formula & space group & functional & volume-specific absorption cross-section σ$_{abs}$/V of a small sphere in H₂O (400–700 nm) [μm²/μm³] & volume-specific absorption cross-section σ$_{abs}$/V of a small sphere in H₂O (700–1350 nm) [μm²/μm³] \\
\hline
Ru2InSn & Fm-3m & r²SCAN & 15 & 9.8 \\
Ta$_{3}$Ru$_{4}$Ge & Pmmm, no. 47 & r²SCAN & 7.3 & 4.6 \\
YCu8Zn3 & P3m1 & r²SCAN & 18 & 3.1 \\
Hf$_{5}$ZrRu$_{6}$ & Cmmm, no. 65 & r²SCAN & 11 & 4.7 \\
ScRh$_{2}$Ge$_{2}$ & I4/mmm, no. 139 & r²SCAN & 17 & 5.5 \\
LaNb2N4 & Cmcm & r²SCAN & 9.6 & 5.6 \\
Ba2HfIrO6 & Fm-3m & r²SCAN & 2.6 & 1.0 \\
Fr$_{3}$AuPo & P6$_{3}$/m, no. 176 & r²SCAN+rVV10 & 7.1 & 13 \\